Sr2ScInS5 (No. 36); r2SCAN; scandium 3d occupation number per atom: 1.6; indium 5s occupation number per atom: 0.9; centroid of the occupied In 5s PDOS (E_VBM = 0): -6.45 eV; indium 5p occupation number per atom: 1.6; sulfur 3p occupation number per atom: 5.0; centroid of the occupied S 3p PDOS (E_VBM = 0): -1.80 eV